{"formula": "aniline adsorbed on hydroxylated monoclinic ZrO2(-111), with 2.3 terminal OH, 2.3 bridging OH and 2.3 H2O per nm²", "case": "molecularly adsorbed at 0.75 per nm²", "xc": "ωB97M-V//r2SCAN+rVV10", "remark": "not checked against measurements", "ΔE_ads (negative means binding) [eV]": -1.39}
{"formula": "anatase-phase TiO2 in which 1 La and 1 V replace Ti atoms in a cell of 16 formula units", "case": "lowest-energy configuration in the search, zero-stress geometry, symmetry P1, a ≤ b along the parent anatase axes, single-domain crystal at constant strain, 0 K", "xc": "LDA", "remark": "the same calculation in r2SCAN+rVV10 missed its lab check; the cell is polar, so this may be a frozen ferroelectric's response", "isotropic average of the static dielectric tensor": 61.2, "ε_s along a": 115, "static dielectric constant along b": 39.7, "static permittivity ε_c": 29.3}
{"formula": "amorphous phase of In-Ga-Zn-O with 3:2:1 cation stoichiometry", "case": "O atom (bonded to 2 In and 1 Ga; 3.08 Å from the defect) at an O vacancy holding one H (charge +1; as H on metal; the missing O was bonded to 1 In, 1 Ga and 1 Zn; nearest metals Ga at 1.7 Å, In at 2.0 Å, Zn at 3.2 Å, Ga at 3.2 Å and In at 3.7 Å)", "xc": "LAK on r2SCAN geometries", "remark": "such values missed their lab check; a learned potential made the glass; includes a lasting rearrangement of the glass", "¹⁷O quadrupolar coupling constant C_Q [MHz]": 3.32}
{"formula": "reactant complex of the gas-phase ligand exchange Ti(N(CH3)2)2Cl2 + Zn(C2H5)2 → Ti(N(CH3)2)2(C2H5)Cl + Zn(C2H5)Cl", "case": "calculated as a singlet", "xc": "ωB97X-D3(BJ)", "separation of the zinc and chlorine atoms between which the reaction forms a bond [Å]": 2.86, "Mayer bond index of the Zn-Cl bond that the reaction creates": 0.09}
{"formula": "amorphous In-Ga-Zn oxide (In:Ga:Zn = 10:1:1)", "case": "In atom (bonded to 5 O; 2.47 Å from the defect) at interstitial H (charge -1; as a hydroxyl; nearest metals In at 2.3 Å, Zn at 2.4 Å, In at 2.5 Å, In at 2.7 Å and In at 2.9 Å)", "xc": "r2SCAN", "remark": "such values missed their lab check, which had only other elements; a learned potential made the glass; it may ionize in a larger cell; metals trap two of the electrons, and in HSE06 such forms are almost never as stable as charge +1; includes a lasting rearrangement of the glass", "quadrupole coupling constant C_Q of ¹¹⁵In [MHz]": -68, "EFG asymmetry parameter η": 0.42}
{"formula": "m-HfO2", "case": "N_{i} center, atoms exchanged with reservoirs of the pure elements", "xc": "HSE06", "remark": "a lower state may be missing; not checked against measurements", "E_f(q = +2, E_F = E_VBM) [eV]": 0.37}
{"formula": "Ir deposition on an Ir(111) substrate by thermal ALD with sequential exposures to IrCl(CO)3 and then B2H6", "case": "doses: 10 Pa for 2 s then 100 Pa for 10 s, with 5 s purges", "xc": "a mean-field microkinetic model on r2SCAN+rVV10//rev-vdW-DF2 (worse than guessing on published processes)", "remark": "this model missed its lab check; the model has no sink for the precursor's carbon, so any that stays limits growth; saturation is unsure, as dense layers rebuild the surface", "bottom of the ALD process temperature window, scan of 50–400 °C [°C]": 125}
{"formula": "bare (110)-oriented molybdenum surface", "case": "surface Mo atom (bonded to 10 Mo, and to C and Al of the adsorbate; 0.2 Å above the adsorbate-free surface's top heavy atom) beside the adsorbed product of the step AlHMe2 → AlMe2* + H*, θ = 0.89 nm⁻²", "xc": "RPBE ΔSCF on r2SCAN+rVV10 geometries", "remark": "its lab check passed, but had no case like this; the product may have lower forms", "Mo 3d5/2 BE (vs. E_F, one-point calibration to experiment) [eV]": 227.88, "ΔE_B(Mo 3d5/2) relative to the substrate line [eV]": -0.01}